With rev-vdW-DF2, we obtain for monoclinic SrZn₂N₂ [P2/m] (-1.6% uniaxial strain along [100]) a density of states within about 0.2 eV of the Fermi level of 0.208 states/eV per atom, an energy relative to the unstrained cell of 0.963 meV/atom and a uniaxial stress, positive in tension of -1.499 GPa.
Calculations on hexagonal ThAu₂ [P6/mmm] (at 1.5 GPa) with WC yield a density of states within about 0.2 eV of the Fermi level of 0.614 states/eV per atom and a mean Fermi velocity of 4.849 10⁵ m/s.